Cp adsorbed on Co(0001)
functional: rev-vdW-DF2
shortest interfacial C–Co bond, adsorbate C to surface Co: 2.02 angstrom
r_max(C–C), adsorbate-internal bonds: 1.47 angstrom